compound & space group & case & theory & electron effective mass m* [mₑ] \\
\hline
trigonal lutetium silver molybdenum oxide LuAgMo$_{2}$O$_{8}$ & P$\bar{3}$m1 & at p = 20 GPa & DFT (PBEsol) & 1.30 \\
cubic CaSiO$_{3}$ perovskite & Pm$\bar{3}$m & - & DFT (PBEsol) & 0.38 \\
CaHfS3 & R-3 & - & DFT-LDA & 1.15 \\
monoclinic ordered Hf$_{0.25}$Ti$_{0.75}$O$_{2}$ & Cm & +2% (001) biaxial strain & DFT (PBEsol) & 0.71 \\